DFT results

Calculations on LuMn₄Al₈ (I4/mmm) with r²SCAN yield an average volume per atom of 15 Å^3/atom.

Calculations on NaSrBiBr₆ (P3̄1c) with r2SCAN+rVV10 yield an average volume per atom of 34 Å^3/atom.

With r²SCAN, we obtain for MnAl (Pnma) an average volume per atom of 14 Å^3/atom.

Calculations on Rb3CaZn2F9 (P-3m1) with r²SCAN yield an average volume per atom of 15 Å^3/atom.

With r2SCAN+rVV10, we obtain for BaAg₂GeTe₃S (P1) an average volume per atom of 30 Å^3/atom.

Calculations on CsAcPtO3 (C2/m) with r²SCAN yield an average volume per atom of 19 Å^3/atom.

With r²SCAN, we obtain for Rh4Sb (I4/m) an average volume per atom of 15 Å^3/atom.

With r²SCAN, we obtain for Sc₆BiAs₂P₃ (C2/m) an average volume per atom of 21 Å^3/atom.

With r2SCAN+rVV10, we obtain for KTl2YCl6 (P21/c) an average volume per atom of 30 Å^3/atom.

Calculations on Li₃FeV(P₂O₇)₂ (P1) with r2SCAN+U yield an average volume per atom of 12 Å^3/atom.

With r²SCAN, we obtain for YCr₆Ge₆ (Amm2) an average volume per atom of 16 Å^3/atom.

With r²SCAN, we obtain for Ba₃Pb₂SbO₉ (P1̄) an average volume per atom of 16 Å^3/atom.

Calculations on Ru₂CrSb (Fm3̄m) with r²SCAN yield an average volume per atom of 15 Å^3/atom.

With r2SCAN+U, we obtain for Cd3NpO6 (R-3) an average volume per atom of 14 Å^3/atom.

Calculations on AgNiCl₄ (P2/m) with r2SCAN+U+rVV10 yield an average volume per atom of 22 Å^3/atom.

Calculations on AgTeF₆ (P3̄1c) with r²SCAN yield an average volume per atom of 18 Å^3/atom.